DFT results

RbLaMo2O8 [P4/nnc] / HSE06 / theoretical minimum direct energy gap: 5.31 eV
ferroelectric caesium dihydrogen arsenate / HSE06 / theoretical minimum direct energy gap: 6.06 eV
ordered Rb₀.₅K₀.₅N₃ [P4/nbm, #125] / HSE06 / theoretical minimum direct energy gap: 5.44 eV
KMn₂PSe [I4mm, #107] / HSE06 / theoretical minimum direct energy gap: 1.99 eV